Calculated properties

V2CAs MAX phase
functional: MS2
average DOS within approximately ±0.4 eV of the Fermi level: 0.532 states/eV per atom

Sc2InN3 [P3m1]
functional: DFT (PBE)
me*: 0.27 m₀

hafnium(IV) chloride (HfCl4) [P2/c]
functional: PBE+D3(BJ)
me*: 2.66 m₀

Sr2ScReO6 [Fm-3m]
functional: DFT (PBEsol)
enthalpy of formation: -2.76 eV/atom

MgZnSn2Se4 [Pm], (1,1) superlattice
functional: DFT (PBEsol)
atomic volume: 26.6 Å³ per atom

ZrAsBr, sheet, two layers, parallel, As over As
functional: HSE06@PBE
computed direct band gap: 1.753 eV

NbCoPtAl [Pmmm]
functional: LDA (VWN)
computed band-gap energy: 0.00 eV

AsSbSe2Te, sheet, two layers, parallel, Se over As
functional: HSE06@PBE
remark: doubtful
ionization potential: 5.40 eV